DFT results

compound; symmetry; system; lab value; theory; result
trigonal BaSr₂As₂; P-3m1, #164; compare: mixture; -; DFT (PBEsol); "V_PBEsol 34.96 Å³ per atom; E_f (PBEsol) -1.113 eV per atom"
orthorhombic LaMoO₃; Pnma, #62; -; -; DFT (r2SCAN); weak magnetisation μ0M 9.9 mT
tetragonal AgCaTeF; P4/nmm, #129; -; -; r2SCAN+rVV10; V/N 20 Å³ per atom
CoZnGa2; P42nm; -; -; DFT (PBE); enthalpy of formation -0.2 eV per atom
AlSb2Te2Br5; P-1; -; -; r2SCAN+D4; V/N 36 Å³ per atom
orthorhombic FrBHBr₃; Pnma, #62; -; -; HSE06+D3; "computed minimum direct band gap 5.95 eV; computed E_gap with SO coupling 5.84 eV; ρ 4.60 g/cm3; ΔE vs. competing phases -21 meV/atom"
vacancy-ordered double perovskite rubidium hexabromopalladate; -; -; -; an optimally tuned hybrid with spin-orbit coupling; computed band gap 2.0 eV
tetragonal scheelite BVO; -; -; BiVO4 (pucherite, Pbcn): density = 6.63 g/cm³ (calculated from unit cell, X-ray); DFT (r2SCAN); "ρ 7.06 g/cm3; ΔE vs. competing phases -65 meV/atom; crystal binding energy relative to isolated atoms 5.17 eV per atom"
monoclinic KHBOF₃; P2₁, #4; -; -; hybrid DFT (HSE06); computed minimum direct band gap 8.60 eV
K2V2O5; Fdd2; -; -; DFT (r2SCAN); enthalpy of formation -2.4 eV per atom
RaVN2F4; I-4m2; -; -; r2SCAN+U; "max. atomic moment 1.86 μ_B; saturation magnetization 0.00 T; ferromagnetic stabilization energy relative to the lowest competing magnetic order -74 meV per magnetic atom"
orthorhombic Zn₂AlSbTe₂; Imm2, #44; -; -; r2SCAN+rVV10; total magnetic moment per atom 0.0 Bohr magnetons per atom